First-principles data

RPBE-D3(0) on r2SCAN+rVV10 geometries gives one Br guest atom on free-standing monolayer h-BN containing a four-atom pore (one N site and its three neighbours) whose 6 rim atoms each bear one H (remark: r2SCAN+rVV10 missed the one such barrier measured; partly strain, at r2SCAN+rVV10's lattice constant) an energy at the translocation transition state referenced to the gas-phase atom of 1.08 eV, an energy at the through-sheet transition state with respect to half a Br₂ molecule of 2.19 eV and a transition-state energy for passing through, relative to an adatom on the pristine sheet of 1.56 eV.

HSE06-D3(BJ) on r2SCAN+rVV10 geometries predicts that one F atom on free-standing graphene with a four-atom hole (one C and its three neighbours) whose 6 rim atoms each carry one H (remark: r2SCAN+rVV10 missed the one such barrier measured; partly strain, at r2SCAN+rVV10's lattice constant) has an energy at the translocation transition state referenced to the gas-phase atom of -1.98 eV, an energy at the through-sheet transition state with respect to half a F₂ molecule of -1.23 eV and a transition-state energy for passing through, relative to an adatom on the pristine sheet of -0.74 eV.

RPBE on r2SCAN+rVV10 geometries gives lone Sc adatom on a suspended h-BN sheet, one layer thick, with a tetravacancy of one N and its three neighbours, its 6 edge atoms each saturated with one H (remark: the same calculation in r2SCAN+rVV10 missed its lab check) an energy of the transition state for crossing the sheet, with the free atom as zero of 0.90 eV and an energy of the penetration transition state referenced to the adatom on the pristine sheet of 0.83 eV.

rev-vdW-DF2 on r2SCAN+rVV10 geometries predicts that a single Si atom on a freestanding h-BN monolayer with one B vacancy (remark: r2SCAN+rVV10 missed the one such barrier measured; partly strain, at r2SCAN+rVV10's lattice constant) has an energy at the translocation transition state referenced to the gas-phase atom of -9.53 eV and a transition-state energy for passing through, relative to an adatom on the pristine sheet of -8.75 eV.

r2SCAN+rVV10 gives one B atom on unsupported pristine monolayer WS₂ in the 1H phase (remark: r2SCAN+rVV10 missed the one such barrier measured; bonds of the sheet break open) an energy at the translocation transition state referenced to the gas-phase atom of -1.57 eV.

HSE06-D3(BJ) on r2SCAN+rVV10 geometries gives one O atom on free-standing graphene with a six-atom hole (one ring) whose 6 rim atoms are replaced by O (remark: r2SCAN+rVV10 missed the one such barrier measured; the top is that of leaving the landing site, not of the opening itself; changing places with one of the sheet's atoms may be far easier; partly strain, at r2SCAN+rVV10's lattice constant) an energy at the translocation transition state referenced to the gas-phase atom of -0.08 eV, an energy at the through-sheet transition state with respect to half an O₂ molecule of 2.60 eV and a transition-state energy for passing through, relative to an adatom on the pristine sheet of 1.52 eV.

RPBE-D3(0) on r2SCAN+rVV10 geometries predicts that one Si atom on suspended 1H-MoS₂ monolayer with a closest-spaced top–bottom pair of S vacancies (remark: r2SCAN+rVV10 missed the one such barrier measured; bonds of the sheet break open; partly strain, at r2SCAN+rVV10's lattice constant) has an energy at the translocation transition state referenced to the gas-phase atom of -1.26 eV.

rev-vdW-DF2 on r2SCAN+rVV10 geometries gives one Cr atom on free-standing monolayer 1H-MoS₂ with one S vacancy in the top face, under 4% biaxial tensile strain (remark: the same calculation in r2SCAN+rVV10 missed its lab check; the top is a crossing of two electronic states) an energy of the transition state for crossing the sheet, with the free atom as zero of -0.91 eV and an energy of the penetration transition state referenced to the adatom on the pristine sheet of 0.88 eV.

r2SCAN+rVV10 predicts that single Sc atom on suspended single-layer 1T-HfS₂ with one V_S in the top face (remark: this method missed its lab check; may not be converged) has an energy of the transition state for crossing the sheet, with the free atom as zero of -1.66 eV, an energy of the penetration transition state referenced to bulk Sc of 2.54 eV and an energy of the penetration transition state referenced to the adatom on the pristine sheet of 2.60 eV.

r2SCAN+rVV10 predicts that one C atom on free-standing graphene with a trivacancy (remark: not checked against measurements; roughly relaxed, and needn't be a minimum or a saddle) has an energy at the narrowest point of the widest pore, relative to the free atom of -6.57 eV.

r2SCAN+rVV10 predicts that single Cd adatom on a free-standing pristine 1T-HfS₂ monolayer (remark: this method missed its lab check; may not be converged) has an energy of the transition state for crossing the sheet, with the free atom as zero of 4.66 eV and an energy of the penetration transition state referenced to bulk Cd of 5.99 eV.

rev-vdW-DF2 on r2SCAN+rVV10 geometries gives one Se atom on a suspended h-BN monolayer with an SW defect (relaxed defect has inequivalent sides, one taken as the top) (remark: r2SCAN+rVV10 missed the one such barrier measured; bonds of the sheet break open; new bonds form within the sheet; the atom heals the defect; partly strain, at r2SCAN+rVV10's lattice constant) an energy at the translocation transition state referenced to the gas-phase atom of 0.77 eV and a transition-state energy for passing through, relative to an adatom on the pristine sheet of 1.44 eV.